DFT results

Within SCAN+rVV10, Hg substituting for In in CrVO4-type InPO4 (space group Cmcm) (1 in 8) is found to have a total magnetization of the cell of 1 μ_B and a maximum atom-resolved spin moment of 0.202 μ_B.
Within PBEsol+SOC, Pd substituting for Mg in wolframite-type MgMoO4 (space group P2/c) (1 in 4) is found to have a total magnetization of the cell of 1.987 μ_B, a maximum atom-resolved spin moment of 1.129 μ_B and a largest magnitude of the atomic orbital moment μ_L of 0.199 μ_B.
Within r²SCAN+rVV10, a nickel-for-copper substitution (NiCu) in stannite-type copper zinc germanium sulfide (1 of 10 replaced) is found to have a total magnetization of the cell of 1 μ_B and a maximum atom-resolved spin moment of 0.751 μ_B.
A neodymium-for-lanthanum substitution (NdLa) in rhombohedral lanthanum gallate (1 of 6 replaced) was studied in DFT (PBEsol), where its total magnetization of the cell equals 3 μ_B and its maximum atom-resolved spin moment equals 2.894 μ_B.
Within DFT (r2SCAN), a gold-for-zinc substitution (AuZn) in Li2ZnSnS4 (space group Pc) (doped with 12.5% gold) is found to have a total magnetization of the cell of 1 μ_B and a maximum atom-resolved spin moment of 0.264 μ_B.
A neutral molybdenum vacancy defect (VMo) (site 4 of 4) in Mo4S7Te (space group P3m1) (36 atoms per supercell) was studied in r²SCAN+D3(BJ) (remark: doubtful), where its total magnetization of the cell equals 0.320 μ_B and its maximum atom-resolved spin moment equals 0.085 μ_B.
A titanium-for-gallium substitution (TiGa) in tetragonal silver gallium sulfide (1 of 8 replaced) was studied in DFT (PBEsol), where its total magnetization of the cell equals 0.924 μ_B and its maximum atom-resolved spin moment equals 0.689 μ_B.
A bromine-for-sulfur substitution (BrS) (site 1 of 3) in wurtz-stannite copper cadmium tin sulfide (1 of 16 replaced) was studied in DFT (r2SCAN), where its total magnetization of the cell equals 0.926 μ_B and its maximum atom-resolved spin moment equals 0.152 μ_B.
Within DFT (LDA), a tellurium-for-bromine substitution (TeBr) in RbBrCl2 (space group P63/mmc) (1 of 8 replaced) is found to have a total magnetization of the cell of 1 μ_B and a maximum atom-resolved spin moment of 0.357 μ_B.
Within TASK, a neutral Al vacancy in K3AlO3 (space group C2/m) (28-atom cell) is found to have a total magnetization of the cell of 3 μ_B and a maximum atom-resolved spin moment of 0.786 μ_B.
Within DFT (PBEsol), an iridium-for-magnesium substitution (IrMg) in NaCl-type magnesium selenide (1 of 16 replaced) (remark: doubtful) is found to have a total magnetization of the cell of 0.328 μ_B and a maximum atom-resolved spin moment of 0.145 μ_B.
An iron-for-vanadium substitution (Fe_V) in ZrTi3V2C6 (space group C2/m) (1 of 6 replaced) was studied in DFT (r2SCAN) (remark: doubtful), where its total magnetization of the cell equals 1.852 μ_B.
A germanium-for-arsenic substitution (GeAs) in a sheet of AsP (doped with 12.5% germanium) was studied in SOGGA, where its total magnetization of the cell equals 1 μ_B and its maximum atom-resolved spin moment equals 0.213 μ_B.
Within SCAN, a tin-for-boron substitution (SnB) in potassium metaborate (space group R-3c) (1 of 12 replaced) is found to have a total magnetization of the cell of 1 μ_B and a maximum atom-resolved spin moment of 0.338 μ_B.
Within PBEsol+U, a neutral vanadium vacancy defect (Va_V) in NbVO5 (space group P4/nmm) (28 atoms per supercell) is found to have a total magnetization of the cell of 5 μ_B and a maximum atom-resolved spin moment of 1.109 μ_B.
Within optB88-vdW, a neutral Y-on-Pt antisite (4-fold site) in Y2FePt3Ge4 (space group P-4m2) (30-atom cell) (remark: doubtful) is found to have a total magnetization of the cell of 4.759 μ_B.
Within DFT (r2SCAN), an iron-for-nickel substitution (FeNi) in strontium nickel tungstate (space group I4/m) (1 of 4 replaced) is found to have a total magnetization of the cell of 8.001 μ_B and a maximum atom-resolved spin moment of 2.017 μ_B.
An iodine-for-tellurium substitution (ITe) in FrRb3Te2 (space group P-4m2) (1 of 8 replaced) was studied in r²SCAN+rVV10 (remark: doubtful), where its total magnetization of the cell equals 0.242 μ_B and its maximum atom-resolved spin moment equals 0.007 μ_B.
A neutral cesium vacancy defect (VCs) (site 1 of 2) in CsFeF4 (space group P4/nmm) (24 atoms per supercell) was studied in DFT (r2SCAN) (remark: not the ground state), where its total magnetization of the cell equals 19 μ_B and its maximum atom-resolved spin moment equals 4.115 μ_B.
A titanium-for-lanthanum substitution (TiLa) in Rb2LaBiS4 (space group P2/m) (1 of 4 replaced) was studied in DFT (PBEsol), where its total magnetization of the cell equals 1 μ_B and its maximum atom-resolved spin moment equals 0.767 μ_B.
Within DFT (r2SCAN), a gallium-for-magnesium substitution (GaMg) (site 1 of 2) in HP-clinoenstatite magnesium metasilicate (1 of 12 replaced) is found to have a total magnetization of the cell of 1 μ_B and a maximum atom-resolved spin moment of 0.268 μ_B.
A germanium-for-phosphorus substitution (GeP) (site 1 of 3) in Ga2Al3P5 (space group I-4m2) (1 of 25 replaced) was studied in DSH (remark: doubtful), where its total magnetization of the cell equals 1 μ_B.
A cobalt-for-platinum substitution (CoPt) in PtN2O2 (space group R-3m) (1 of 7 replaced) was studied in LDA+U (remark: doubtful: the moment doesn't fit the electron count, so bands are partly filled on this k-mesh), where its total magnetization of the cell equals 3.797 μ_B and its maximum atom-resolved spin moment equals 2.811 μ_B.
A neutral Se vacancy in Cd4MnSe4Te (space group I-4) (30-atom cell) was studied in r²SCAN+rVV10, where its total magnetization of the cell equals 15 μ_B and its maximum atom-resolved spin moment equals 4.510 μ_B.
Within DFT (PBEsol), an antimony-for-sulfur substitution (SbS) in Cu2InBS4 (space group I-4) (1 of 20 replaced) is found to have a total magnetization of the cell of 0.954 μ_B and a maximum atom-resolved spin moment of 0.106 μ_B.
An iridium-for-cobalt substitution (IrCo) in olivine cobalt(III) phosphate (1 of 8 replaced) was studied in r²SCAN+rVV10 (remark: not the ground state), where its total magnetization of the cell equals 28 μ_B and its maximum atom-resolved spin moment equals 3.009 μ_B.
A neutral tellurium vacancy defect (VTe) (site 1 of 4) in TiMo2Se2Te4 (space group P3m1) (36 atoms per supercell) was studied in r²SCAN+rVV10 (remark: doubtful: the moment doesn't fit the electron count, so bands are partly filled on this k-mesh), where its total magnetization of the cell equals 0.696 μ_B and its maximum atom-resolved spin moment equals 0.077 μ_B.
Fe substituting for Co (site 2 of 2) in Co3Se4O10Cl2 (space group C2/m) (1 in 6) was studied in DFT (PBEsol), where its total magnetization of the cell equals 19 μ_B and its maximum atom-resolved spin moment equals 3.599 μ_B.
Within DFT (r2SCAN), a palladium-for-copper substitution (PdCu) (site 2 of 3) in Co2NiCu3Al6 (space group Cm) (1 of 9 replaced) (remark: doubtful) is found to have a total magnetization of the cell of 4.274 μ_B and a maximum atom-resolved spin moment of 1.006 μ_B.
Within DFT (PBEsol), a sodium-for-calcium substitution (NaCa) in calcium fluoride (space group Pnma) (1 of 8 replaced) is found to have a total magnetization of the cell of 1 μ_B and a maximum atom-resolved spin moment of 0.137 μ_B.
Neutral interstitial magnesium (Mg_i) in Mg2OS (space group Pmmn) (32 atoms per supercell) was studied in DFT (LDA) (remark: doubtful), where its total magnetization of the cell equals 0.000 μ_B.
V substituting for Cd (next to 3 S and 1 Te) in MgCd2STe2 (space group P3m1) (1 in 8) was studied in hybrid DFT (HSE06), where its total magnetization of the cell equals 2.999 μ_B and its maximum atom-resolved spin moment equals 2.546 μ_B.